compound & symmetry & system & functional & average DOS within approximately ±0.4 eV of the Fermi level [states/eV per atom] \\
\hline
Ca2Ni4InSb3 & P-4m2 & neutral Ca vacancy, 30-atom cell & HSE06 & 0.405 \\
Ni$_{2}$Si$_{3}$ & #194 & substitutional Pt on the Ni site (Pt$_{Ni}$), 1 out of 12 & r²SCAN+rVV10 & 0.261 \\